{"formula": "yttrium palladium zinc germanide (YPdZnGe2)", "sg": "I-4m2", "xc": "HSEsol", "density of electronic states g(E) within roughly 0.4 eV on either side of the Fermi level [states/eV per atom]": 0.178}